r2SCAN meta-GGA run on Cu3AgZn2Si2S8 [C2] finished: energy of mixing from Cu2ZnSiS4 and Ag2ZnSiS4 in the I-4 structure = 19.13 meV/atom
PET-MAD-S 1.6+D3(BJ) (machine-learned potential) run on CuAgZnSiS4 [I-4] finished: energy of mixing from Cu2ZnSiS4 and Ag2ZnSiS4 in the I-4 structure = -1.754 meV/atom